DFT results

* a free-standing (0001) film of 6 cation layers cut from wurtzite (P63mc) AlN, 2×2 cell, with 1 × (Cl⁻ added on the positive face and H⁺ added on the negative face) per 33 Å² cell, faces named by its polarization as cut: r2SCAN+rVV10 (remark: not checked against measurements; the film left that phase as it relaxed, and what it became depends on the search; sensitive to the arrangement of H) vacuum-level shift on going from the negatively to the positively polarised face 3.99 eV
* freestanding HfO$_2$ membrane with (101) faces and 8 cation layers, derived from the polar oIII polymorph (Pca2_1), polar axis: c, adsorbate: O as peroxide, atoms added per face per cell: 1, cell area: 36 Å²: PBEsol on r2SCAN+rVV10 geometries (remark: not checked against measurements; it may have no barrier to the lower form; only metastable) vacuum-level shift on going from the negatively to the positively polarised face -2.73 eV
* freestanding Hf$_{0.5}$Zr$_{0.5}$O$_2$ membrane with (111) faces and 10 cation layers, derived from the polar oIII polymorph (Pca2_1), polar c axis, layer-by-layer Hf/Zr ordering, OH⁻ and H⁺ adsorbed on the positive and negative faces respectively, each at 1 per 45 Å²: PBEsol on r2SCAN+rVV10 geometries (remark: not checked against measurements; sensitive to the arrangement of H) vacuum-level shift on going from the negatively to the positively polarised face 0.84 eV